Crystal & System & Method & Shortest O_ads–Ir_surf bond distance [angstrom] \\
\hline
acetone adsorbed on Ir(111), with a quarter layer of O in fcc hollows (2×2) & adsorbed as the whole molecule, 0.98 per square nanometre & rev-vdW-DF2 & 2.13 \\